According to r2SCAN with HSE06 band edges, La substituting for Ca (La_Ca) in BaCaGa4O8 (Imm2, #44) (optimal growth conditions for forming the defect) has an E_form (E_F at midgap) of -1.23 eV.
At the r2SCAN with HSE06 band edges level, Si substituting for Al (Si_Al) in Cu2InAlSe4 (I-42m, #121) (optimal growth conditions for forming the defect) shows an E_form (E_F at midgap) of 0.37 eV.